Computed values

Lu5Ge3 in P63/mcm, r2SCAN structure by r2SCAN + spin-orbit coupling + Boltzmann transport with a constant relaxation time (remark: the same calculation in r2SCAN missed its lab check on Hall coefficients for a constant mean free path) -> ordinary R<sub>H</sub> at 295 K (H ∥ a, low-field limit, negative if electron-like) -20.4 ×10⁻¹⁰ m³/C, 295 K low-field ordinary Hall coefficient (B along c, electrons negative, holes positive) -26.2 ×10⁻¹⁰ m³/C, directionally averaged low-field Hall coefficient R<sub>0</sub> at T = 295 K -22.3 ×10⁻¹⁰ m³/C
Y<sub>2</sub>BiO<sub>2</sub> in I4/mmm, after r2SCAN structural relaxation by r2SCAN + Boltzmann transport with a constant mean free path (remark: this method missed its lab check; may not be converged; so anisotropic that a polycrystal's value can lie far from the mean; numerically unsure, as it hardly conducts in one direction) -> ordinary R<sub>H</sub> at 295 K (H ∥ a, low-field limit, negative if electron-like) -4.16 ×10⁻¹⁰ m³/C, 295 K low-field ordinary Hall coefficient (B along c, electrons negative, holes positive) 0.008 ×10⁻¹⁰ m³/C, directionally averaged low-field Hall coefficient R<sub>0</sub> at T = 295 K -2.77 ×10⁻¹⁰ m³/C
LuAgPb in P-62m, r2SCAN structure by r2SCAN + Boltzmann transport with a constant mean free path (remark: this method missed its lab check; the bands' parts of the mean Hall coefficient nearly cancel, so unequal scattering could change even its sign; so anisotropic that a polycrystal's value can lie far from the mean) -> ordinary R<sub>H</sub> at 295 K (H ∥ a, low-field limit, negative if electron-like) -33.3 ×10⁻¹⁰ m³/C, 295 K low-field ordinary Hall coefficient (B along c, electrons negative, holes positive) 83.5 ×10⁻¹⁰ m³/C, directionally averaged low-field Hall coefficient R<sub>0</sub> at T = 295 K 5.61 ×10⁻¹⁰ m³/C
LiSr<sub>2</sub>Ge<sub>3</sub> in Pnnm, r2SCAN cell and atomic positions, with b > a > c by PBEsol + Boltzmann transport with a constant mean free path (remark: the same calculation in r2SCAN missed its lab check; so anisotropic that a polycrystal's value can lie far from the mean; numerically unsure, as it hardly conducts in one direction) -> ordinary R<sub>H</sub> at 295 K (H ∥ a, low-field limit, negative if electron-like) 1.10 ×10⁻¹⁰ m³/C, weak-field ordinary Hall coefficient at 295 K with the magnetic field along the b axis 15.8 ×10⁻¹⁰ m³/C, 295 K low-field ordinary Hall coefficient (B along c, electrons negative, holes positive) 17.4 ×10⁻¹⁰ m³/C, directionally averaged low-field Hall coefficient R<sub>0</sub> at T = 295 K 11.4 ×10⁻¹⁰ m³/C